r2SCAN+rVV10 predicts that the band of the O-H stretch of OH bonded to Si (2 modes per cell) at the reacting site before the step O-H* + SiMe2(NMe2)2 → O-SiMe(NMe2)2* + CH4 on amorphous SiO2 with 4.1 OH per nm² (1.5 nm² cell) (remark: such values missed their lab check in r2SCAN+rVV10; one small patch, and a learned potential made the glass) has a harmonic frequency ω of the band's lowest-frequency mode of 3831 1/cm, a ν̃_harm of the band's highest-wavenumber component of 3861 1/cm, a harmonic infrared absorption frequency for surface-normal polarisation of 3859 1/cm and a harmonic vibrational wavenumber for polarisation in the surface plane of 3835 1/cm.
r2SCAN+rVV10 gives the band of the antisymmetric Si-H stretch of SiH3 bonded to Ge (2 modes per cell) at the reacting site after the step SiH4(g) → SiH3* + H* (at neighbouring atoms of two dimers in one row (bare Ge and bare Ge)) on clean Si(001)-2×1 (2.4 nm² cell) (remark: the product may have lower forms) a harmonic frequency ω of the band's lowest-frequency mode of 2224 1/cm and a ν̃_harm of the band's highest-wavenumber component of 2232 1/cm.
r2SCAN+rVV10 gives the band of the rock of CH3 bonded to N (mixed with the antisymmetric deformation of CH3 bonded to N; the highest in wavenumber of 3 such; 3 modes per cell) at the reacting site after the step Ge-H* + Hf(NMe2)4 → Ge-Hf(NMe2)3* + HNMe2 on Ge(100)-(2×1) with the dangling bond of each dimer atom saturated by H (cell area 1.3 nm²) (remark: the product may have lower forms) a harmonic frequency ω of the band's lowest-frequency mode of 1283 1/cm and a ν̃_harm of the band's highest-wavenumber component of 1287 1/cm.
r2SCAN+rVV10 predicts that the band of the antisymmetric C-H stretch of CH3 bonded to N (mixed with the symmetric C-H stretch of CH3 bonded to C; the lower in wavenumber of 2 such; 2 modes per cell) at the reacting site after the step Hf(NEtMe)4 → Hf(NEtMe)3* + NEtMe* on bare (0001)-oriented β-Si3N4 surface (cell area 1.5 nm²) (remark: such values missed their lab check in r2SCAN+rVV10; the product may have lower forms) has a harmonic frequency ω of the band's lowest-frequency mode of 2996 1/cm and a ν̃_harm of the band's highest-wavenumber component of 3017 1/cm.